heavily Ti-doped 4H-SiC (P6_3mc) with 2.78% substitution on the Si sublattice (1.3×10²¹ cm⁻³) (periodic array of neutral dopants, site beside 4 C (quasi-cubic), at the undoped r2SCAN lattice, site symmetry 3m, no spin-orbit coupling) was studied in HSE06 on r2SCAN geometries (remark: not checked against measurements; another form is close in energy, and other methods may prefer it), where its mean energy of the third-lowest Ti d level in the conduction band (above the valence band edge) equals 4.36 eV, its bottom of the third-lowest Ti d level in the conduction band (above the valence band edge) equals 4.36 eV, its top of the third-lowest Ti d level in the conduction band (above the valence band edge) equals 4.36 eV, its filling of the third-lowest Ti d level in the conduction band equals 0.0 % and its share on Ti of the third-lowest Ti d level in the conduction band equals 34 %.